## gas-phase ion-pair formation e⁻ + W(OMe) → W⁺ + OCH3⁻ + e⁻
ωB97M-V//ωB97X-D3(BJ) results
remark: not checked against measurements; a ground state's spin is unsure
thermochemical threshold E_th(0 K): 10.23 eV

## α-quartz SiO2(0001) with 9.7 geminal silanols per nm², etch step (*O)SiF3 + COF2(g) → *OCOF + SiF4(g) (COF2 breaking the last Si-O back bond; once the site has reacted with 1 HF), 1.44 nm² cell
transition-state theory on HSE06-D3(BJ)//r²SCAN+rVV10 with a ωB97M-V cluster correction results
remark: r2SCAN+rVV10 missed its lab check on barriers
log base 10 of the number of barrier crossings per second per open site from the gas at 25 °C and 1 Torr: -47.7
log base 10 of the number of barrier crossings per second per open site from the gas at 250 °C and 1 Torr: -27.7
log base 10 of the number of barrier crossings per second per open site from the gas at 600 °C and 1 Torr: -16.8
base-10 logarithm of the first-order rate constant in s⁻¹ for reaction of the adsorbed reactant at 25 °C: -39.8
base-10 logarithm of the first-order rate constant in s⁻¹ for reaction of the adsorbed reactant at 250 °C: -18.5

## gaseous SbBr2⁻, triplet, anion of: antimony dibromide
ωB97X-D3(BJ) results
remark: a ground state's spin is unsure
Sb partial atomic charge (Hirshfeld): -0.01 e
Hirshfeld atomic charge of each Br: -0.50 e
Hirshfeld spin population ρ_spin(Sb): 1.78
Hirshfeld spin on each Br: 0.11

## a-Si3N4 with 4.3 NH2/nm² and 4.3 NH/nm², reaction N-H* + Si2H6 → N-SiH2(SiH3)* + H2, 1.16 nm² cell
r²SCAN+rVV10 results
remark: not checked against measurements; its edge-sharing tetrahedra may be unusually reactive; one patch of a glass that a learned potential made; the slab has a lower form
energy change of reaction from isolated reactants to adsorbed products: -0.68 eV
energy of the separated products relative to the separated reactants: -0.62 eV
E_des of the gaseous product: 0.06 eV

## amorphous In-Ga-Zn oxide (In:Ga:Zn = 4:1:1), O atom (bonded to 2 In, 1 Ga and 1 Zn at 1.89 to 2.37 Å), defect-free, quenched sample 2
HSE06 on r²SCAN geometries results
remark: such values missed their lab check; a learned potential made the glass
¹⁷O NMR quadrupolar coupling parameter C_Q: 1.05 MHz

## pristine TiN(100), surface Ti atom (bonded to H and 5 N; 0.1 Å below the adsorbate-free surface's top heavy atom; one of 2 alike) beside intact adsorbed Si2H6, coverage 0.86 per nm²
PBEsol ΔSCF on r²SCAN+rVV10 geometries results
remark: its lab check passed, but had no case like this
ΔBE(Ti 2p3/2) vs. the substrate peak: 0.03 eV

## polar orthorhombic (Pca21) HfO2 with Ti on 6.25% of the cation sites, (111) film at -2% biaxial strain, one quasi-random Hf30Ti2O64 cell, single domain, axis 1 the long one and 3 along the polarization as counted from fluorite
r²SCAN+rVV10 results
remark: not checked against measurements
effective thin-film piezoelectric coefficient d33,f (substrate-clamped, along the surface normal): -2.01 pm/V

## gas-phase reaction CFCOH → CFCO + H
a collision-limit estimate on ωB97M(2)//PBE0-D3(BJ) with Lindemann falloff results
remark: not checked against measurements
log10 of an upper bound on the rate constant in s⁻¹ at 300 °C, in 100 Pa of N2: -11.5

## adsorbed H atom on CO-precovered Rh(111), CO precoverage 7.9 × 10¹⁴ cm⁻², 1.01 nm² cell
rev-vdW-DF2 results
net Bader charge of the adsorbate: -0.11 e
work function change upon adsorption, ΔΦ: -0.14 eV
highest harmonic wavenumber of the adsorbate: 1121 cm⁻¹

## aqueous species HfCl(OH)2(H2O)4⁺, pentagonal bipyramidal, singlet
ωB97M-V/SMD//B3LYP-D4 with 12 explicit outer waters results
sum of IAO charges on the outer-shell water molecules: 0.48 e

## Ru(acac)3/O2 thermal ALD process for Ru on Ru(0001), doses: 10 Pa for 2 s then 100 Pa for 10 s, with 5 s purges, acac: acetylacetonate
a mean-field microkinetic model on r²SCAN+rVV10//rev-vdW-DF2 (worse than guessing on published processes) results
remark: this model missed its lab check; the model has no sink for the precursor's carbon, so any that stays limits growth; self-limited growth
net number of Ru atoms deposited per unit area per cycle at 200 °C: 0.70 atoms/nm²
net number of Ru atoms deposited per unit area per cycle at 300 °C: 1.5 atoms/nm²
net number of Ru atoms deposited per unit area per cycle at 400 °C: 1.9 atoms/nm²

## amorphous 5:1:6 indium-gallium-zinc oxide, H atom (neighbours Zn at 1.63 Å (which has 3 O), Zn at 1.65 Å (3 O), In at 2.40 Å (3 O); nearest O at 2.45 and 2.72 Å) at an O vacancy holding one H (charge -1; as H on metal; the missing O was bonded to 2 In and 2 Zn; nearest metals Zn at 2.0 Å, Zn at 2.1 Å, In at 2.1 Å, In at 2.3 Å and In at 3.7 Å)
LAK on r²SCAN geometries results
remark: such values missed their lab check, which had only other elements; a learned potential made the glass; metals trap two of the electrons, and in HSE06 such forms are almost never as stable as charge +1; includes a lasting rearrangement of the glass
²H quadrupole coupling constant C_Q: -0.055 MHz
quadrupolar asymmetry: 0.77

## gas-phase dissociative ionization e⁻ + AlMe(NMe3) → AlMe⁺ + NMe3 + 2 e⁻
B2GP-PLYP-D3(BJ)//ωB97X-D3(BJ) results
remark: not checked against measurements
thermochemical threshold E_th(0 K): 8.24 eV

## a-InGaZnO4 (low density, 5.53 g/cc), O atom (bonded to 2 In and 1 Ga; 2.67 Å from the defect) at an O vacancy holding one H (charge -1; as H on metal; the missing O was bonded to 1 In, 1 Ga and 2 Zn; nearest metals Ga at 1.9 Å, Zn at 2.0 Å, In at 2.2 Å, Zn at 2.7 Å and Ga at 3.5 Å)
r²SCAN results
remark: such values missed their lab check; a learned potential made the glass; it may ionize in a larger cell; metals trap two of the electrons, and in HSE06 such forms are almost never as stable as charge +1
¹⁷O NMR quadrupolar coupling parameter C_Q: 4.37 MHz
quadrupolar asymmetry: 0.51

## bare Si(111), with adatoms and rest atoms (2×2), reacted HfCl4 (split into Cl3Hf (on Si) and Cl (on Si)), coverage 0.65 per nm²
r²SCAN on r²SCAN+rVV10 geometries results
remark: the real surface's full reconstruction is left out; other products may be lower
adsorbate-induced VL shift vs. the surface before adsorption: 0.43 eV

## a free-standing (11-20) film of 5 cation layers cut from α (corundum, R-3c) Ga2O3, indexed on a 5.0 × 5.0 × 13.4 Å cell, bare
r²SCAN+rVV10 results
remark: not checked against measurements
γ_surf (mean of both faces): 1.90 J/m2
energy relative to the bulk β (C2/m) phase: 457.8 meV per cation
energy of the crystal that it was cut from relative to the bulk β (C2/m) phase: -1.3 meV per cation
vacuum-level difference ΔE_vac between the two sides (absolute value): 0.01 eV